Computed values

Crystal; Space group; System; Method; Remark; Result
aqueous-phase [Ru(C3H6NO2)(H2O)4]2+; -; "octahedral, doublet, ligand bound by 1 amine N and 1 carboxyl O; ligand, in any protonation state: β-alaninate"; B3LYP-D4/C-PCM with no outer waters; -; largest harmonic vibrational wave number ν̃ 3793 cm^-1
4H-SiC; -; Mo in an interstitial position, minimum-energy configuration at every charge state; r²SCAN; "the spin is unsure; not checked against measurements"; "relaxation volume in charge state +2 with the Fermi level at the valence band maximum 15.2 Å3; relaxation volume at charge +2, Fermi level at the bottom of the conduction band 15.9 Å3; sensitivity of the defect formation energy to biaxial tensile strain in the (001) plane, charge state +2, electron chemical potential at the VBM -539 meV/%; strain sensitivity of the defect formation energy under [100] uniaxial tensile stress, signed minimum over orientations (q = +2, Fermi level at VBM) -242 meV/%; upper limit over orientations of the formation energy vs. tensile strain slope, uniaxial stress along [100], charge +2, Fermi energy at the valence band edge -202 meV/%"
gaseous In(vinyl); -; name: vinylindium; B2GP-PLYP-D3(BJ)//ωB97X-D3(BJ); not checked against measurements; "vertical IP 7.70 eV; IE_ad 7.48 eV; vertical electron affinity EA_v 0.11 eV; adiabatic electron affinity (EA_a) 0.20 eV; vertical detachment energy (VDE) of the anion 0.20 eV"
amorphous In-Ga-Zn oxide (In:Ga:Zn = 5:1:6); -; Zn atom (bonded to 4 O at 1.91 to 2.10 Å), defect-free, quenched sample 4; LAK on r²SCAN geometries; "such values missed their lab check; a learned potential made the glass"; C_Q(⁶⁷Zn) -22.1 MHz
aqueous-phase [Ni(C2H3N)(H2O)5]2+; -; "octahedral, triplet, ligand bound by 1 N; ligand, in any protonation state: acetonitrile"; B3LYP-D4/C-PCM with no outer waters; -; "Ni–N(ligand) distance 2.032 angstrom; minimum Ni–O(H2O) bond distance 2.089 angstrom; longest Ni–water bond distance 2.098 angstrom"
As2Se3; C2/m, No. 12; Mo-for-As substitution, Wyckoff position 4i, 6-fold coordinated by Se, average bond length 2.68 Å; r²SCAN+rVV10; this charge state isn't settled; "QTAIM charge of the Mo atom with the defect in the +3 charge state 1.37 e; QTAIM charge of the Mo atom with the defect in the +1 charge state 1.29 e; QTAIM charge of the Mo atom with the defect in the 0 charge state 1.21 e; QTAIM charge of the Mo atom with the defect in the -4 charge state 1.06 e"
β-Si3N4; P6_3/m, No. 176; B-for-Si substitution complexed with an O-for-N substitution, charge -1, spin 1/2, on the N site with 3 Si at a mean 1.74 Å, about C1 symmetry, nucleus: Si with 4 N at 1.70 to 1.76 Å, 3.1 Å from the atom with the most spin; r²SCAN on HSE06 geometries; this charge is never the stable one; net spin within the atom's Voronoi cell 0.033 electrons
[Ag(S2O3)2]3− in water; -; "linear, singlet, ligand bound by 2 S; ligand, in any protonation state: thiosulfate"; ωB97M-V/SMD//B3LYP-D4 with no outer waters; -; "intrinsic atomic orbital partial charge on silver 0.51 e; average S2O3 ligand charge (IAO) -1.75 e"